Formula  System  Functional  Remark  Result
a-HfO2 with an OH site density of 6.7 sites/nm²  GeCl4 adsorbed, 1.19 nm² surface unit cell  transition-state theory on ωB97M-V//r2SCAN+rVV10  not checked against measurements; one patch of a glass that a learned potential made  Arrhenius activation energy of molecular desorption (250 °C) 1.19 eV; log10 of the rate constant of molecular desorption in s⁻¹ (150 °C) 3.6; log10 of the rate constant of molecular desorption in s⁻¹ (250 °C) 6.3; log10 of the rate constant of molecular desorption in s⁻¹ (350 °C) 8.2; log10 of the rate constant of molecular desorption in s⁻¹ (450 °C) 9.5
bare ruthenium(0001)  H2O adsorbed on a full inhibitor layer of 1-octanethiol (bound by OctSH → C8H17S* + ½ H2; 5.7 per nm²), 1.57 nm² surface unit cell  r2SCAN+rVV10  this method missed its lab check on layers' densities and losses  molecular adsorption energy (negative if bound) -0.32 eV
amorphous TiO2 (4.1 OH per nm²) that has undergone O-H* + MoO2Br2 → O-MoO2Br* + HBr  reaction MoO2Br* + H2 → MoHO2* + HBr, 1.46 nm² surface unit cell  rev-vdW-DF2//r2SCAN+rVV10  not checked against measurements; one patch of a glass that a learned potential made; the precursor's own reaction is doubtful  activation barrier (from the adsorbed state) 1.22 eV; transition-state energy (relative to the separated reactants) 1.14 eV; reaction energy (from the separated reactants to the adsorbed products) 0.81 eV; reaction energy (from the separated reactants to the separated products) 1.18 eV; desorption energy of the gaseous product 0.37 eV
Si(100)-(2×1), with one OH and one H on each dimer, and every OH on the same side of the row versus methylated amorphous SiO2 (a model of SiOCH), with 2.8 Si-CH3 and 1.4 OH per nm²  initial uptake of tricarbonyl(2,3-dimethylbutadiene)ruthenium with no inhibitor, precursor supplied at 10 Pa  transition-state theory on r2SCAN+rVV10 (no better than guessing on published processes)  this method missed its lab check on sticking probabilities; first steps on ideal surfaces, not a film's selectivity; one patch of a glass that a learned potential made; the limits are for a further step that takes 1 s or no time; the slab may have a lower form; this approach missed its lab check on selectivity; uptake on SiOCH may be too low  lower limit of log10 of the uptake rate on hydroxylated Si over that on SiOCH (250 °C) -3.6; lower limit of log10 of the uptake rate on hydroxylated Si over that on SiOCH (350 °C) -2.7; upper limit of log10 of the uptake rate on hydroxylated Si over that on SiOCH (250 °C) 0.8; upper limit of log10 of the uptake rate on hydroxylated Si over that on SiOCH (350 °C) 2.1
bare TiN(100)  tricarbonyl(1,3-cyclohexadiene)ruthenium adsorbed on a full inhibitor layer of 3-hexyne (bound by hexyne → C6H9* + ½ H2; 2.8 per nm²), 1.78 nm² cell, gas at 10 Pa  transition-state theory on rev-vdW-DF2//r2SCAN+rVV10  not checked against measurements; with estimated vibrations  log10 of the equilibrium fractional coverage by the intact molecule, ignoring reactions (250 °C) -12.0
bare copper(111)  reaction Ir(MeCp)(chd) → Ir(chd)* + MeCp* (Ir(MeCp)(chd) = (1,3-cyclohexadiene)(methylcyclopentadienyl)iridium), surface cell area 0.88 nm², p = 10 Pa  transition-state theory on r2SCAN+rVV10  this method missed its lab check on sticking probabilities  Arrhenius activation energy of the reaction from the adsorbed state (250 °C) 0.83 eV; log10 of the prefactor of the reaction from the adsorbed state in s⁻¹ (250 °C) 12.7; log10 of the rate constant of the reaction from the adsorbed state in s⁻¹ (250 °C) 4.7; log10 of the reverse rate constant in s⁻¹ (250 °C) -2.2; log10 of the forward rate per site in s⁻¹, ignoring the reverse reaction (250 °C) -0.4
bare TaN(100), cubic phase, distorted  tetraisopropoxohafnium adsorbed, surface cell area 1.54 nm², p = 10 Pa  transition-state theory on r2SCAN+rVV10  not checked against measurements; a structure isn't fully relaxed; the ideal slab's distortion is peculiar to this cell  log10 of the equilibrium fractional coverage by the intact molecule, ignoring reactions (250 °C) 0.0
hydroxylated wurtzite ZnO(0001), with 5.6 bridging OH per nm²  reaction C4H9S* → C4H8 + SH* at a full inhibitor layer of butanethiol (bound by BuSH + OH* → C4H9S* + H2O; 5.5 per nm²), 1.44 nm² cell  transition-state theory on optB88-vdW//r2SCAN+rVV10  r2SCAN+rVV10 missed its lab check on layers' densities and losses; the polar slab has an unscreened field  Arrhenius activation energy of the forward reaction (250 °C) 2.60 eV; log10 of the rate constant of the forward reaction in s⁻¹ (250 °C) -11.0; log10 of the reverse rate constant in s⁻¹ (250 °C) -5.6; Arrhenius activation energy of desorption of the gaseous product (250 °C) 0.49 eV; log10 of the rate constant of desorption of the gaseous product in s⁻¹ (250 °C) 11.1
a-SiO2 (4.1 OH/nm²) bearing O-Co(C5H5)* formed by O-H* + Cp2Co → O-Co(C5H5)* + CpH  H2 adsorbed, surface cell area 1.45 nm², p = 10 Pa  transition-state theory on HSE06-D3(BJ)//r2SCAN+rVV10  not checked against measurements; one patch of a glass that a learned potential made; the precursor's own reaction is doubtful; the slab has a lower form  log10 of the equilibrium fractional coverage by the intact molecule, ignoring reactions (250 °C) -11.6
OH-terminated hexagonal La2O3(0001) at a coverage of 10.0 OH nm⁻²  reaction MoF6 → MoF5* + F*, 1.20 nm² surface unit cell  r2SCAN+rVV10  other bonds change too; the slab has a lower form; the surface has many forms, and lower ones may exist  Mo-O distance at the transition state (a bond that the reaction forms) 1.75 Å; F-La distance at the transition state (a bond that the reaction forms) 3.56 Å; Mo-F distance at the transition state (a bond that the reaction breaks) 2.44 Å; lower bound on the transition state's imaginary frequency 123 cm-1; zero-point correction to the transition-state energy (relative to the separated reactants) 0.06 eV
amorphous Si2N2O with 1.7 NH2, 3.4 OH and 3.4 NH per nm²  reaction O-H* + Ru(EtCp)2 → O-Ru(EtCp)* + EtCpH (Ru(EtCp)2 = bis(ethylcyclopentadienyl)ruthenium) at a full inhibitor layer of (dimethylamino)trimethylsilane (bound by SiMe3(NMe2) + H* → SiC3H9* + C2H7N; 2.5 per nm²), 1.18 nm² cell  rev-vdW-DF2//r2SCAN+rVV10  not checked against measurements; from a constrained structure, not a true saddle; its edge-sharing tetrahedra may be unusually reactive; one patch of a glass that a learned potential made; the slab has a lower form  transition-state energy (relative to the separated reactants) 4.45 eV; activation barrier (from the adsorbed state) 5.04 eV; shift of the transition-state energy by the inhibitor (inhibited less uninhibited surface, each at its best site) 3.26 eV
bare cobalt(0001)  reaction [C4H9O3P]H* + MoO2Cl2 → [C4H9O3P]MoOCl2(OH)* at a full inhibitor layer of butylphosphonic acid (bound by BuPO3H2 → PC4H10O3* + ½ H2; 5.4 per nm²), less one molecule per cell,, 1.47 nm² surface unit cell  rev-vdW-DF2//r2SCAN+rVV10  not checked against measurements  reaction energy (from the separated reactants to the adsorbed products) -0.90 eV
hydroxylated rutile SnO2(110), with 4.7 terminal OH and 4.7 bridging OH per nm²  reaction O-H* + HfCp(NMe2)3 → O-Hf(NMe2)3* + CpH (with further changes of bonds; HfCp(NMe2)3 = (cyclopentadienyl)tris(dimethylamido)hafnium), 1.29 nm² cell  r2SCAN+rVV10  this method missed its lab check on barriers; a higher saddle may lie on the way; a lower path may exist; sensitive to the slab's thickness  transition-state energy (relative to the separated reactants) 0.07 eV
bare molybdenum(110)  reaction InCp → C5H4In* + H* (by C-H scission; InCp = (cyclopentadienyl)indium) at a full inhibitor layer of butanethiol (bound by BuSH → C4H9S* + ½ H2; 5.9 per nm²), 1.54 nm² surface unit cell  r2SCAN+rVV10  not checked against measurements; the inhibitors move aside, over an unknown barrier; the top may be a constrained point on the way into the layer  transition-state energy (relative to the separated reactants) 2.71 eV; shift of the transition-state energy by the inhibitor (inhibited less uninhibited surface, each at its best site) 5.10 eV
a-Al2O3 with an OH site density of 7.2 sites/nm²  reaction O-[C4H11Si]* + MoO2Cl2 → O-MoOCl2(O[C4H11Si])* at a full inhibitor layer of butylsilane (bound by SiH3(nBu) + H* → SiC4H11* + H2; 2.7 per nm²), less one molecule per cell,, surface cell area 1.11 nm², p = 10 Pa  transition-state theory on ωB97M-V//r2SCAN+rVV10  not checked against measurements; an unconfirmed saddle; one patch of a glass that a learned potential made; the product can fall back, so it assumes a further step that takes 1 s; the slab has a lower form; the top may be a constrained point on the way into the layer; with estimated vibrations  log10 of the net rate per site in s⁻¹, ignoring competing reactions (250 °C) -4.3; log10 of the net rate per site in s⁻¹, ignoring competing reactions (400 °C) -6.6; log10 of the net rate per site in s⁻¹, ignoring competing reactions (550 °C) -8.0
bare C54-phase TiSi2(001)  reaction Hf(NMe2)4 → Hf(NMe2)3* + NMe2* (Hf(NMe2)4 = tetrakis(dimethylamido)hafnium) at a full inhibitor layer of (dimethylamino)trimethylsilane (bound by SiMe3(NMe2) → SiC3H9* + C2H6N*; 1.3 per nm²), less one molecule per cell,, 1.57 nm² surface unit cell  optB88-vdW//r2SCAN+rVV10  not checked against measurements; the slab has a lower form  activation barrier (from the adsorbed state) 0.62 eV
clean tungsten-terminated WC(0001)  bis(ethylcyclopentadienyl)ruthenium adsorbed on a full inhibitor layer of (dimethylamino)trimethylsilane (bound by SiMe3(NMe2) → SiC4H12N* + CH3*; 1.1 per nm²), 0.88 nm² surface unit cell  r2SCAN+rVV10  crowded by its periodic images  shortest distance from the molecule's H to an inhibitor's H 2.01 Å; height of the precursor's Ru above the undisturbed layer's top heavy atom 2.8 Å; net Bader charge of the adsorbed molecule -0.05 e
OH-terminated a-MoO3 (4.1 OH/nm²) as a model for molybdenum native oxide  reaction Ru(tmm)(CO)3 → Ru(tmm)(CO)2* + CO (Ru(tmm)(CO)3 = tricarbonyl(trimethylenemethane)ruthenium) at a full inhibitor layer of 3-hexyne (bound by hexyne + H* → C6H11*; 2.7 per nm²), less one molecule per cell,, 1.46 nm² surface unit cell  rev-vdW-DF2//r2SCAN+rVV10  not checked against measurements; an unconfirmed saddle; one patch of a glass that a learned potential made  shift of the transition-state energy by the inhibitor (inhibited less uninhibited surface, each at its best site) 0.52 eV
Si0.5Ge0.5(100)-(2×1), with one H on each dimer atom  reaction Ge-H* + GeCl4 → Ge-GeCl3* + HCl, 1.22 nm² cell  ωB97M-V//r2SCAN+rVV10  not checked against measurements; one random arrangement of the alloy  reaction energy (from the separated reactants to the separated products) -0.51 eV
bare tungsten(110)  MoO2Cl2 adsorbed on a full inhibitor layer of aniline (bound by aniline → C6H6N* + ½ H2; 2.7 per nm²), less one molecule per cell,, surface cell area 1.48 nm², p = 10 Pa  transition-state theory on r2SCAN+rVV10  not checked against measurements; with estimated vibrations  log10 of the equilibrium fractional coverage by the intact molecule, ignoring reactions (400 °C) 0.0
non-crystalline Si3N4 with 4.3 surface NH2 and 4.3 surface NH per square nanometer  reaction C9H22NO3Si* → C9H20O3Si + NH2* at a full inhibitor layer of (3-aminopropyl)triethoxysilane (bound by APTES → SiC9H22NO3* + H*; 1.7 per nm²), 1.16 nm² surface unit cell  transition-state theory on HSE06-D3(BJ)//r2SCAN+rVV10  r2SCAN+rVV10 missed its lab check on layers' densities and losses; its edge-sharing tetrahedra may be unusually reactive; one patch of a glass that a learned potential made; the slab has a lower form  log10 of the net rate per site in s⁻¹, ignoring competing reactions (150 °C) -20.9; log10 of the net rate per site in s⁻¹, ignoring competing reactions (250 °C) -14.5; log10 of the net rate per site in s⁻¹, ignoring competing reactions (350 °C) -10.2; log10 of the net rate per site in s⁻¹, ignoring competing reactions (450 °C) -7.0
hydroxylated monoclinic ZrO2(-111), with 4.5 bridging OH per nm²  reaction MoO2(acac)2 → MoO2(acac)* + acac* (MoO2(acac)2 = bis(acetylacetonato)dioxomolybdenum), 1.33 nm² cell  r2SCAN+rVV10  not checked against measurements; other bonds change too  reaction energy (from the separated reactants to the adsorbed products, with the surface annealed) -3.15 eV
Co native oxide surface model: wurtzite CoO(0001), 5.7 OH/nm², all bridging  reaction Ru(acac)2(CO)2 → RuC12H14O6* (in which the surface's O-H bond parts; Ru(acac)2(CO)2 = bis(acetylacetonato)dicarbonylruthenium), surface cell area 1.40 nm², p = 10 Pa  transition-state theory on r2SCAN+rVV10  this method missed its lab check on sticking probabilities; a lower, reacted state exists  Arrhenius activation energy of the reaction from the adsorbed state (250 °C) 0.94 eV; log10 of the prefactor of the reaction from the adsorbed state in s⁻¹ (250 °C) 11.9; log10 of the rate constant of the reaction from the adsorbed state in s⁻¹ (250 °C) 2.9; log10 of the reverse rate constant in s⁻¹ (250 °C) 0.6; log10 of the forward rate per site in s⁻¹, ignoring the reverse reaction (250 °C) -2.6
bare platinum(111)  reaction Ru(tmm)(CO)3 → Ru(tmm)(CO)2* + CO* (Ru(tmm)(CO)3 = tricarbonyl(trimethylenemethane)ruthenium) at a full inhibitor layer of pyridine (bound by pyridine → C5H4N* + ½ H2; 4.2 per nm²), 1.67 nm² surface unit cell  optB88-vdW//r2SCAN+rVV10  not checked against measurements; an unconfirmed saddle  transition-state energy (relative to the separated reactants) 1.23 eV; activation barrier (from the adsorbed state) 1.85 eV; shift of the transition-state energy by the inhibitor (inhibited less uninhibited surface, each at its best site) 4.26 eV
AlN(0001), with NH2 on three in four of the top Al atoms and NH3 on the rest, carrying the product of N-H* + Ru(EtCp)(NC4H4) → N-Ru(EtCp)* + pyrrole  reaction Ru(EtCp)* + H2 → RuH(EtCp)* + H* (with that H on an atom that held the fragment), 1.00 nm² surface unit cell  r2SCAN+rVV10  the polar slab has an unscreened field; the precursor's own reaction is doubtful  length of the new H-N bond in the product 1.01 Å; length of the new Ru-H bond in the product 1.64 Å
Ge(100) (2×1) reconstructed surface with every dimer atom capped by one H  SiCl4 adsorbed, surface cell area 1.28 nm², p = 10 Pa  transition-state theory on ωB97M-V//r2SCAN+rVV10  not checked against measurements  log10 of the equilibrium fractional coverage by the intact molecule, ignoring reactions (250 °C) -8.2
Si(100)-(2×1), with one H on each dimer atom, carrying the product of MoOCl4 → MoOCl3* + Cl* (opening one of the surface's Si-Si bonds)  reaction MoCl3(μ-O)* + H2 → MoHCl2(μ-O)* + HCl, 1.18 nm² surface unit cell  r2SCAN+rVV10  not checked against measurements; other bonds change too; the precursor's own reaction is doubtful  reaction energy (from the separated reactants to the adsorbed products) 0.61 eV; desorption energy of the gaseous product 0.32 eV
amorphous Ta2O5 with 4.7 OH per nm², carrying the product of O-H* + Ru(acac)2(CO)2 → O-Ru(acac)(CO)2* + Hacac  H2 adsorbed, surface cell area 1.27 nm², p = 10 Pa  transition-state theory on r2SCAN+rVV10  not checked against measurements; one patch of a glass that a learned potential made; the precursor's own reaction is doubtful; the reference surface relaxed to a lower form; the slab has a lower form  log10 of the equilibrium fractional coverage by the intact molecule, ignoring reactions (250 °C) -7.3